DFT results

amorphous-phase Si4O5N2, reaction Si-O + H2 → Si-H + H-O of one molecule with one Si-O bond, at one 1.69 Å bond picked for a low transition state, with the attacked Si bonded to 3 N and 1 O, and the leaving O to 2 Si at an angle of 94° to the bond by r²SCAN on r²SCAN+rVV10 geometries (remark: the same calculation in r2SCAN+rVV10 missed its lab check on reaction energies; a learned potential made the glass) → reaction energy (from the free gas and the empty glass, negative if favourable) 0.05 eV